First-principles data

Sr3VN3 (space group P6_3/m) | hybrid DFT (HSE06) | calculated E_g^dir: 1.63 eV | calculated energy gap including spin-orbit interaction: 1.14 eV